Calculated properties

Au7In2Ga2 [C2/m], (001)-plane biaxial strain: -0.5% by HSE06 → density of states within about 0.4 eV of the Fermi energy 0.247 states/eV per atom, E_strain 0.416 meV/atom, average in-plane stress (tensile positive) -0.554 GPa
InPS3 [Immm] by PET-OMat-S (machine-learned potential) (remark: without LO-TO splitting) → highest optical phonon frequency at Γ 617 1/cm